Computed values

HISS run on ordered TiFeRhGa0.5Al0.5 (P-4m2), sheared by +2.25% between the [100] and [001] axes finished: calculated band gap = 1.5 eV
r2SCAN+D3(BJ) run on scandium selenide (ScSe3) (Cmcm) finished: calculated band gap = 0.0 eV
HSE06+D3 run on paraelectric thiourea (thiocarbamide), -1.2% axial strain in the [001] direction finished: calculated band gap = 4.6 eV
LDA run on Ga4SbAs3 (Cm), +3% uniaxial strain along [001], other dimensions held finished: calculated band gap = 0.0 eV [lab value: GaAs0.75Sb0.25 (alloy, F-43m): band gap 1.08 eV (film, 300 K, photoemission)]
DD-RSH-CAM run on vacancy-ordered double perovskite cesium hexaiodotitanate finished: calculated band gap = 2.9 eV [lab value: band gap 1.02 eV]
PBEsol+DMFT run on ZrV3O6 (R-3) finished: calculated band gap = 0.5 eV
PBE0 run on ordered Cd0.4Zn0.6S0.6Se0.4 (R3m), +2.4% strain along the [0001] axis, no transverse cell relaxation finished: calculated band gap = 2.8 eV
SCAN+rVV10 run on C8H12Cl4N4O2V2 (P-1), P = 2 GPa finished: calculated band gap = 2.1 eV
HISS run on C4H6N10 (P21/c) finished: calculated band gap = 2.7 eV
HISS run on ordered Hf0.5Zr0.5V3Ge2 (Amm2), lattice parameters set to HfZrTi6Ge4 values finished: calculated band gap = 0.0 eV
r2SCAN run on Co2NiIn intermetallic (P4/mmm) finished: calculated band gap = 0.0 eV
MGGAC run on HfZr2Pt4Bi4 intermetallic (Aem2) finished: calculated band gap = 0.6 eV
MGGAC run on O1-NiO2 (P-3m1), +1.6% uniaxial strain along [1-100], other dimensions held finished: calculated band gap = 1.6 eV
HSE06 run on Ba2 I1 K1 O6 (R-3), -0.8% axial strain in the [11-20] direction (remark: doubtful: the cells may differ in a second way, such as a distortion that only some of them made, so their differences needn't come from the stated change) finished: calculated band gap = 4.8 eV
HSE06 run on N2 Se1 Ti2 (P63/mmc) (remark: doubtful) finished: calculated band gap = 0.2 eV
HSE06 run on Co3NiAl2 intermetallic (Cm), -0.8% isotropic strain within the (100) plane finished: calculated band gap = 0.0 eV